formula	space group	system	functional	density of states within about 0.4 eV of the Fermi energy [states/eV per atom]
KHfBr2Cl	Cmcm	-	PBEsol	0.362
TaSiGe2	P-4m2	-	HSE06	0.574
CN3Nb8	P-3m1	Cl_N (site 2 of 2), 1 in every 12 substituted	PBEsol	0.461
Ag4BiSn	F-43m	H_i[0], supercell size: 24 atoms	r²SCAN	0.312